DFT results

crystal & symmetry & system & method & remark & ΔH_f [eV per atom] & expt. \\
\hline
Mg1 Sb1 Sr1 & I4/mmm, tetragonal & - & SOGGA & - & -0.74 & - \\
Zr4C & Pm-3m & - & HSE & doubtful: it includes the strain energy of another functional's geometry & -0.29 & - \\
Fe1 Ge3 Pr1 & I4mm, tetragonal & - & PET-OMat-S (machine-learned potential) & - & -0.49 & - \\
Ca1 Rh1 Si1 & P4/nmm, tetragonal & - & rVV10 & doubtful: it includes the strain energy of another functional's geometry & -0.77 & - \\
Ba2 Co1 Ge1 & R3m, rhombohedral & - & PET-OMat-S (machine-learned potential) & - & -0.19 & - \\
Fe3Pt & Pmmn & - & r²SCAN & doubtful: it includes the strain energy of another functional's geometry & 0.04 & - \\
Mo1 Pd2 Pt2 & C2/m, monoclinic & - & GAM & doubtful: it includes the strain energy of another functional's geometry & -0.09 & - \\
L12 MnNi3 & - & - & LDA & - & -0.04 & - \\
cubic CaZrO3 & Pm-3m & - & r²SCAN & - & -3.40 & CaZrO3 (Pnma): formation enthalpy = -1766.9 kJ/mol, or -3.6625 eV/atom (298 K) \\
Nb1 Pt2 Si2 Ti1 & Pmc21, orthorhombic & 1 + 1 superlattice & BEEF-vdW & doubtful: it includes the strain energy of another functional's geometry & -0.86 & - \\
In4SeS & R3m & 1 + 1 superlattice & PET-MAD-S 1.6 (machine-learned potential) & - & -0.38 & - \\
Au3 Mg2 Pd3 & Pmm2, orthorhombic & 1 + 1 superlattice & PET-OMat-S (machine-learned potential) & - & -0.49 & - \\